Simulation summary

m-hafnium oxide, vacancy on the O sublattice adjacent to a substitutional W impurity at the Hf site, on the O site with 3 Hf neighbours at a mean 2.08 Å, net spin 1 μB at charge +3 and 2 μB at charge +2; r²SCAN + one-dimensional multiphonon theory with HSE06 coupling (remark: the spin is unsure; the pair isn't bound at some charges; the host also self-traps holes; the repulsion is overstated; such values missed their lab check badly, and real capture can be far faster); hole-capture cross section of the +2 charge state at room temperature, direct multiphonon process 3.7e-24 cm²
gallium nitride (GaN), substitutional Mn impurity at the Ga site adjacent to a substitutional F impurity at the N site, net spin 4 μB at charge +2 and 5 μB at charge +1; DD-r²SCAN + one-dimensional multiphonon theory with HSE06 coupling (remark: from an extrapolated curve; such values missed their lab check badly, and real capture can be far faster); hole-capture cross section of the +1 charge state at room temperature, direct multiphonon process 1.2e-18 cm²